DFT results

At the RPBE level, Ta substituting for Zr (4-fold site) in Zr3GeO8 [I-42m] (1 in 6) (remark: doubtful: it includes the strain energy of another functional's geometry) shows a substitutional energy of 3.27 eV. At the r2SCAN meta-GGA level, the $\mathrm{Bi_{Hg}}$ defect (site 1 of 3) in Cd$_3$Hg$_3$STe$_5$ [Cm, #8] (site fraction 1/9) (remark: doubtful: it includes the strain energy of another functional's geometry) shows a substitutional energy of 0.79 eV. At the GGA-PBE level, the $\mathrm{B_{Ge}}$ defect in GeC$_7$ [P$\bar{4}$3m, #215] (site fraction 1/8) shows a substitutional energy of -4.35 eV. At the PET-OMAD-S (machine-learned potential) level, the $\mathrm{Li_{Na}}$ defect (site 1 of 2) in Na$_3$Ag$_2$Cl$_5$ [C2/m, #12] (site fraction 1/9) shows a substitutional energy of 0.04 eV. At the SevenNet-0 (machine-learned potential) level, the $\mathrm{P_{O}}$ defect (site 2 of 4) in ordered Ba$_{0.5}$Sr$_{0.5}$TiO$_3$ [P4mm, #99] (site fraction 1/24) shows a substitutional energy of 6.59 eV. At the GGA-PBE level, the $\mathrm{S_{P}}$ defect in hexagonal lithium phosphide (site fraction 1/6) (remark: doubtful) shows a substitutional energy of -0.41 eV. According to PET-OMat-S+D3(BJ) (machine-learned potential), the $\mathrm{Hg_{Ga}}$ defect in ordered Ga$_{0.5}$Al$_{0.5}$P [P$\bar{4}$m2, #115] (site fraction 1/8) has a substitutional energy of 1.74 eV. According to PET-OMAD-S (machine-learned potential), the $\mathrm{Zr_{Hf}}$ defect in HfNbC$_2$ [P4/mmm, #123] (site fraction 1/8) has a substitutional energy of 0.16 eV. According to PET-OMat-S (machine-learned potential), the $\mathrm{Fe_{Au}}$ defect in gold (site fraction 1/27) has a substitutional energy of 0.47 eV. According to AM05, Mo substituting for W in TiWAl6 [P4/mmm] (1 in 4) (remark: doubtful: it includes the strain energy of another functional's geometry) has a substitutional energy of -0.65 eV. According to GGA-PBEsol, the $\mathrm{Sn_{In}}$ defect in HgIn [R$\bar{3}$m, #166] (1-in-16 doping, with +2.4% equibiaxial strain parallel to (0001)) has a substitutional energy of 0.11 eV. At the SCAN level, Fe substituting for Co (next to 6 Co, 1 Ge and 6 Si) in Co4GeSi3 [R3] (1 in 16) (remark: doubtful: it includes the strain energy of another functional's geometry) shows a substitutional energy of 0.51 eV. According to r2SCAN meta-GGA, the $\mathrm{Zr_{La}}$ defect in LaPd$_2$Ge$_2$ [I4/mmm, #139] (site fraction 1/5) has a substitutional energy of 1.67 eV. According to SevenNet-l3i5 (machine-learned potential), the $\mathrm{S_{Ge}}$ defect (next to 3 Ge and 1 Si) in ordered Si$_{0.5}$Ge$_{0.5}$ [P2$_1$/m, #11] (biaxially strained by -1.2% in the (001) plane ({110} in cubic notation), substituted fraction 1/16) has a substitutional energy of 0.42 eV. At the GGA-PBE level, the $\mathrm{Au_{Pd}}$ defect (4-fold site) in palladium silicide [Pnma, #62] (site fraction 1/16) (remark: doubtful: it includes the strain energy of another functional's geometry) shows a substitutional energy of 1.32 eV. According to r2SCAN meta-GGA, Li substituting for Ag in Mg2PdAg [P4/mmm] (1 in 8) has a substitutional energy of 0.12 eV. According to GGA-PBEsol, the $\mathrm{Nb_{Ti}}$ defect in titanium(IV) sulfide [I4$_1$/amd, #141] (site fraction 1/8) has a substitutional energy of 0.75 eV. At the GGA-PBE level, the $\mathrm{La_{Sr}}$ defect in SrPd$_2$As$_2$ [I4/mmm, #139] (site fraction 1/5) (remark: doubtful: it includes the strain energy of another functional's geometry) shows a substitutional energy of -0.68 eV. At the vdW-DF-C09 level, the $\mathrm{O_{N}}$ defect (next to 3 Al and 1 In) in ordered In$_{0.5}$Al$_{0.5}$N [P3m1, #156] (site fraction 1/18) (remark: doubtful: it includes the strain energy of another functional's geometry) shows a substitutional energy of -1.31 eV. At the PBE+D3(BJ) level, Cl substituting for S in WMo3STe7 [Pm] (1 in 4) shows a substitutional energy of 0.61 eV. According to rev-vdW-DF2, the $\mathrm{Nb_{Ta}}$ defect in HfTaSe$_4$ [P$\bar{3}$m1, #164] (site fraction 1/4) has a substitutional energy of -0.18 eV. At the GGA-PBEsol level, the $\mathrm{Sb_{Sn}}$ defect in yuanjiangite (AuSn) (site fraction 1/16) (remark: doubtful: it includes the strain energy of another functional's geometry) shows a substitutional energy of 0.33 eV. According to optB86b-vdW, the $\mathrm{As_{Se}}$ defect (site 3 of 4) in ordered InTe$_{0.5}$Se$_{0.5}$ [P1, #1] (site fraction 1/8) (remark: doubtful: it includes the strain energy of another functional's geometry) has a substitutional energy of 1.40 eV. At the LAK level, the $\mathrm{Cd_{Cu}}$ defect in wurtzite cuprous iodide [P6$_3$mc, #186] (site fraction 1/18) (remark: doubtful: it includes the strain energy of another functional's geometry) shows a substitutional energy of 0.75 eV.